First-principles data

r²SCAN+SOC run on TaPtSi [P21/m] finished: atomic volume = 15.4 Å^3/atom
HSE06 run on Ca5PdAu4(110) surface [P4/mmm], film thickness 10.0 Å (remark: doubtful: it includes the strain energy of another functional's geometry) finished: surface energy per unit area = 0.62 J/m^2
HSE06 run on orthorhombic magnesium silicon nitride [Pna21], point defect Se_N (site 2 of 2), x_Se = 3.12% finished: length of lattice vector a = 5.334 Å, lattice parameter b = 6.491 Å, unit-cell edge length c = 5.024 Å, per-atom volume change ΔV/V0 = 2.856 %
HSE06 run on CrNbCN(11-20) surface [R3m], film thickness 9.2 Å (remark: doubtful: it includes the strain energy of another functional's geometry) finished: surface energy per unit area = 3.69 J/m^2
GGA-PBEsol run on Ca3LaAu4 [Im-3m], point defect Ca_i^{0}, 32-atom host supercell finished: density of states N(E) averaged over approximately EF ± 0.4 eV = 0.647 states/eV per atom
r²SCAN+SOC run on Y8ZnTe4Se3 [R-3m] finished: density of states N(E) averaged over approximately EF ± 0.4 eV = 0.415 states/eV per atom
r²SCAN run on V5Co [Cmmm] finished: length of lattice vector a = 2.945 Å, lattice parameter b = 12.33 Å, unit-cell edge length c = 4.149 Å, volumetric mass density = 6.914 g/cc, mean nearest-neighbour (NN) spacing = 2.507 Å, min. internuclear distance = 2.495 Å
HSE06 run on VNiSi(100) surface [Pnma], film thickness 5.9 Å finished: theoretical band gap = 0.00 eV
rMS-RPBEl run on TiTa2Ru4Al(11-20) surface [R-3m], film thickness 10.9 Å finished: density of states N(E) averaged over approximately EF ± 0.2 eV = 0.499 states/eV per atom
GGA-PBEsol run on CdHg4Zn3Te8 [Cmm2], point defect V_Zn^{0} (site 1 of 2), 32-atom host supercell finished: theoretical E_gap (HOMO-LUMO) = 0.000 eV
r²SCAN+rVV10 run on MgAg2Cu(100) surface [I-4m2], film thickness 7.9 Å finished: density of states N(E) averaged over approximately EF ± 0.2 eV = 0.292 states/eV per atom
rVV10 run on MoSn4S10 [C2/m], atomically thin sheet, 1L finished: energy of cleavage = 0.37 J/m^2